Simulation summary

Crystal; Case; Functional; Remark; Lattice thermal conductivity at 200 K [W/(m K)]; Lattice thermal conductivity at 400 K [W/(m K)]; Lattice thermal conductivity at 600 K [W/(m K)]
cubic diamond (C); point defect F_C, charge +1, no free-carrier scattering, 1e20 defects/cm³; r²SCAN + T-matrix and Boltzmann transport; this method missed its lab check on dopants that give free carriers; 1220; 534; 446